Calculated properties

the gas-phase dissociation c-C4HF7⁺ (rearranged) → C4HF6⁺ (SMILES F[C]1C(F)C(F)(F)C1(F)F) + F, parent molecule: heptafluorocyclobutane / ωB97M-V//ωB97X-D3(BJ) (remark: not checked against measurements) / dissociation energy at 0 K 3.36 eV
gas-phase bond cleavage in GaFCl⁻ yielding GaF + Cl⁻ / ωB97M-V//ωB97X-D3(BJ) (remark: not checked against measurements) / dissociation energy at 0 K 1.25 eV
the gas-phase dissociation MoO2MeCl⁺ (rearranged) → MoO2Cl⁺ + CH3 / ωB97M-V//ωB97X-D3(BJ) (remark: not checked against measurements) / dissociation energy at 0 K 3.08 eV
the gas-phase dissociation SiHFBr⁻ → SiHF + Br⁻ / ωB97M-V//ωB97X-D3(BJ) (remark: not checked against measurements) / dissociation energy at 0 K 1.55 eV
gas-phase dissociation BH(OMe)⁺ → BH⁺ + OCH3 / ωB97M-V//ωB97X-D3(BJ) (remark: not checked against measurements) / dissociation energy at 0 K 8.52 eV
the gas-phase dissociation CoCl2(PMe3)⁺ → CoCl2 + PMe3⁺ / ωB97M-V//ωB97X-D3(BJ) (remark: not checked against measurements) / dissociation energy at 0 K 0.89 eV
HfH2F⁻(g) → HfHF⁻(g) + H(g) / ωB97M-V//ωB97X-D3(BJ) (remark: not checked against measurements) / dissociation energy at 0 K 3.12 eV
gas-phase dissociation GaH2(OH2)⁻ (in loosely held pieces) → GaH(OH2)⁻ (as loosely held pieces) + H / ωB97M-V//ωB97X-D3(BJ) (remark: not checked against measurements) / dissociation energy at 0 K 2.85 eV